Simulation summary

Task: estimate the GW (G0W0@r²SCAN) result for half-Heusler ScPtSb.
Answer: theoretical least direct gap 1.02 eV, quasiparticle weight at valence top 0.76, quasiparticle weight at conduction bottom 0.75, theoretical band gap with spin-orbit coupling 0.63 eV and theoretical least direct gap with spin-orbit coupling 0.84 eV